First-principles data

We ran PBE on PtSSe (space group C2/m, no. 12) and found that its computed band gap is 0.00 eV.

We ran PBE0@PBE on SrHfC3N6 (space group R3) (+2.25% shear strain between [0001] and [1-100]) and found that its computed band gap is 5.67 eV.